## ZnBeTe2 in P-4m2
r2SCAN+rVV10 results
B$_0$: 57 GPa

## MgZnSiO$_4$ in R3
HSE06 results
calculated E$_g$ (direct): 5.47 eV

## Hf$_3$C$_2$N in P-3m1, spin-orbit: if heavy
the bands' velocities (r2SCAN, with PBEsol's spin-orbit correction) results
bare plasma frequency from the r2SCAN functional, after any correction for spin-orbit effects: 5.45 eV

## Li2Y2MgZr3N7 in R3m
r²SCAN results
V/N: 11.9 Å³/atom